DFT results

[SevenNet-l3i5+D3(BJ) (machine-learned potential)] Br7Nb3Te (space group P3m1): elastic constant C44 = 4.43 GPa, Poisson's ratio (Hill average) = 0.282
[SevenNet-l3i5 (machine-learned potential)] Ce2ClNO (space group P3m1): elastic constant C44 = 28.54 GPa, Poisson's ratio (Hill average) = 0.315, longitudinal speed of sound in a polycrystal = 4.420 km/s, transverse speed of sound in a polycrystal = 2.297 km/s, elastic Debye temperature = 283.8 K
[SevenNet-0 (machine-learned potential)] Sc2InSbO6 (space group R3): elastic constant C44 = 47.92 GPa, Poisson's ratio (Hill average) = 0.327, longitudinal speed of sound in a polycrystal = 5.756 km/s, transverse speed of sound in a polycrystal = 2.916 km/s, elastic Debye temperature = 412.6 K
[MACE-MPA-0 (machine-learned potential)] Bi2OPb5Se (space group P4/mmm): elastic constant C44 = 6.79 GPa, Poisson's ratio (Hill average) = 0.358, longitudinal speed of sound in a polycrystal = 2.614 km/s, transverse speed of sound in a polycrystal = 1.229 km/s, elastic Debye temperature = 132.1 K
[SevenNet-l3i5 (machine-learned potential)] NiPd2Sn4 (space group R-3m): elastic constant C44 = 28.79 GPa, Poisson's ratio (Hill average) = 0.392, longitudinal speed of sound in a polycrystal = 3.595 km/s, transverse speed of sound in a polycrystal = 1.514 km/s, elastic Debye temperature = 185.4 K
[DFT (PBEsol)] HgInPSe (space group R3m): elastic constant C44 = 19.19 GPa, Poisson's ratio (Hill average) = 0.330, longitudinal speed of sound in a polycrystal = 3.675 km/s, transverse speed of sound in a polycrystal = 1.850 km/s, elastic Debye temperature = 205.9 K
[SevenNet-0 (machine-learned potential)] As4Fe3La2Mn (space group P-4m2) (remark: not the ground state): elastic constant C44 = 28.38 GPa, Poisson's ratio (Hill average) = 0.364, longitudinal speed of sound in a polycrystal = 3.963 km/s, transverse speed of sound in a polycrystal = 1.830 km/s, elastic Debye temperature = 236.3 K
[SevenNet-0 (machine-learned potential)] AlGaIn3N5 (space group R3m): elastic constant C44 = 48.96 GPa, Poisson's ratio (Hill average) = 0.312, Vickers hardness (empirical estimate) = 9.010 GPa, longitudinal speed of sound in a polycrystal = 6.012 km/s, transverse speed of sound in a polycrystal = 3.145 km/s, elastic Debye temperature = 433.9 K
[PET-OMat-S (machine-learned potential)] Cd2Mg4S5Se (space group P3m1): elastic constant C44 = 15.90 GPa, Poisson's ratio (Hill average) = 0.347, longitudinal speed of sound in a polycrystal = 4.893 km/s, transverse speed of sound in a polycrystal = 2.371 km/s, elastic Debye temperature = 272.4 K
[r2SCAN+D3(BJ)] SSb4Te2 (space group R-3m): elastic constant C44 = 23.08 GPa, Poisson's ratio (Hill average) = 0.235
[PET-OMat-S (machine-learned potential)] CdAlSbSe (space group R3m): elastic constant C44 = 18.45 GPa, Poisson's ratio (Hill average) = 0.301, longitudinal speed of sound in a polycrystal = 3.934 km/s, transverse speed of sound in a polycrystal = 2.098 km/s, elastic Debye temperature = 224.8 K
[PET-OMat-S (machine-learned potential)] Ag3Ir2Co5 (space group P3m1): elastic constant C44 = 35.05 GPa, Poisson's ratio (Hill average) = 0.343, longitudinal speed of sound in a polycrystal = 4.520 km/s, transverse speed of sound in a polycrystal = 2.208 km/s, elastic Debye temperature = 308.1 K
[r2SCAN meta-GGA] Co2LaZn2 (space group I4/mmm), in the unit cell of LaPt2Zn2: elastic constant C44 = -2.60 GPa, largest spin moment on one atom = 1.774 μB
[PET-MAD-S 1.6 (machine-learned potential)] BaCdZn2 (space group R3m): elastic constant C44 = 11.60 GPa, Poisson's ratio (Hill average) = 0.304, longitudinal speed of sound in a polycrystal = 3.254 km/s, transverse speed of sound in a polycrystal = 1.726 km/s, elastic Debye temperature = 191.2 K
[EAM (force field)] Ni4Ti3 (space group I4/mmm), in the unit cell of Ti3Pd4: elastic constant C44 = 41.35 GPa, Poisson's ratio (Hill average) = 0.365, longitudinal speed of sound in a polycrystal = 4.226 km/s, transverse speed of sound in a polycrystal = 1.950 km/s, elastic Debye temperature = 256.9 K
[PET-OMat-S (machine-learned potential)] Al2CrMn (space group P4/mmm): elastic constant C44 = 117.7 GPa, Poisson's ratio (Hill average) = 0.214, longitudinal speed of sound in a polycrystal = 6.666 km/s, transverse speed of sound in a polycrystal = 4.022 km/s, elastic Debye temperature = 555.6 K
[MACE-MPA-0 (machine-learned potential)] Ga2O6Sr3 (space group I4/mmm): elastic constant C44 = 54.53 GPa, Poisson's ratio (Hill average) = 0.295
[CHGNet 0.3.0 (machine-learned potential)] Pb2La2ZnW2O12 (space group R-3): elastic constant C44 = 29.53 GPa, Poisson's ratio (Hill average) = 0.336, longitudinal speed of sound in a polycrystal = 3.535 km/s, transverse speed of sound in a polycrystal = 1.757 km/s, elastic Debye temperature = 245.0 K
[HSE06 hybrid DFT] H6K2NiPd (space group P-3m1): elastic constant C44 = 5.32 GPa, Poisson's ratio (Hill average) = 0.286
[DFT (PBEsol)] Si3U (space group Pm-3m): elastic constant C44 = 126.9 GPa, Poisson's ratio (Hill average) = 0.197, longitudinal speed of sound in a polycrystal = 5.905 km/s, transverse speed of sound in a polycrystal = 3.627 km/s, elastic Debye temperature = 475.0 K
[r2SCAN meta-GGA] AlFe2Mn (space group P4/mmm) (remark: doubtful): elastic constant C44 = 95.80 GPa, orbital moment of the most magnetic element = 0.008 μB, Poisson's ratio (Hill average) = 0.363
[MACE-MPA-0 (machine-learned potential)] Mn2N (space group P-31m): elastic constant C44 = 85.53 GPa, Poisson's ratio (Hill average) = 0.182, longitudinal speed of sound in a polycrystal = 5.479 km/s, transverse speed of sound in a polycrystal = 3.415 km/s, elastic Debye temperature = 523.6 K
[DFT (PBEsol)] CaMg (space group Pm-3m): elastic constant C44 = 26.92 GPa, Poisson's ratio (Hill average) = 0.269, longitudinal speed of sound in a polycrystal = 5.108 km/s, transverse speed of sound in a polycrystal = 2.871 km/s, elastic Debye temperature = 305.3 K
[MACE-MPA-0 (machine-learned potential)] H4SrTi (space group R-3m): elastic constant C44 = 37.79 GPa, Poisson's ratio (Hill average) = 0.260, longitudinal speed of sound in a polycrystal = 5.308 km/s, transverse speed of sound in a polycrystal = 3.022 km/s, elastic Debye temperature = 454.2 K
[MACE-MPA-0 (machine-learned potential)] C2N2Nb3Ta (space group P3m1): elastic constant C44 = 68.88 GPa, Poisson's ratio (Hill average) = 0.351, longitudinal speed of sound in a polycrystal = 7.177 km/s, transverse speed of sound in a polycrystal = 3.441 km/s, elastic Debye temperature = 513.3 K
[SevenNet-0 (machine-learned potential)] CrHfN3V (space group P3m1): elastic constant C44 = 26.44 GPa, Poisson's ratio (Hill average) = 0.434, longitudinal speed of sound in a polycrystal = 5.653 km/s, transverse speed of sound in a polycrystal = 1.935 km/s, elastic Debye temperature = 306.8 K
[PET-OMat-S (machine-learned potential)] AgAlY (space group P63/mmc): elastic constant C44 = 32.59 GPa, Poisson's ratio (Hill average) = 0.287, longitudinal speed of sound in a polycrystal = 4.572 km/s, transverse speed of sound in a polycrystal = 2.499 km/s, elastic Debye temperature = 296.9 K
[MACE-MPA-0 (machine-learned potential)] C5Si3Zr2 (space group I-4m2): elastic constant C44 = 20.77 GPa, Poisson's ratio (Hill average) = 0.396, longitudinal speed of sound in a polycrystal = 7.290 km/s, transverse speed of sound in a polycrystal = 3.022 km/s, elastic Debye temperature = 437.0 K
[r2SCAN+D3(BJ)] BaPbCl (space group R-3m): elastic constant C44 = 21.38 GPa, Poisson's ratio (Hill average) = 0.300
[r2SCAN meta-GGA] Co (space group Pm-3n): elastic constant C44 = 58.89 GPa, largest spin moment on one atom = 1.992 μB, Poisson's ratio (Hill average) = 0.333, longitudinal speed of sound in a polycrystal = 5.997 km/s, transverse speed of sound in a polycrystal = 3.001 km/s, elastic Debye temperature = 451.7 K; vs measured: Co (P63/mmc): longitudinal speed of sound = 5.73 km/s (298 K), transverse speed of sound = 3000 m/s, Debye temperature = 440 K (calorimetric, fit at T near theta/2); Co (fcc + hcp): Poisson's ratio = 0.32 (polycrystal, cast, mixed 33% fcc and 67% hcp); Co (phase not stated): ordered moment = 1.71 μB (for Co, spin moment, 3d plus 4s, neutron diffraction)
[PET-OMat-S (machine-learned potential)] Mo2Nb3W2 (space group R-3m): elastic constant C44 = 88.56 GPa, Poisson's ratio (Hill average) = 0.350, longitudinal speed of sound in a polycrystal = 5.295 km/s, transverse speed of sound in a polycrystal = 2.545 km/s, elastic Debye temperature = 332.4 K
[SevenNet-l3i5 (machine-learned potential)] BaAgTeF (space group P4/nmm): elastic constant C44 = 13.17 GPa, Poisson's ratio (Hill average) = 0.339, longitudinal speed of sound in a polycrystal = 2.983 km/s, transverse speed of sound in a polycrystal = 1.472 km/s, elastic Debye temperature = 166.6 K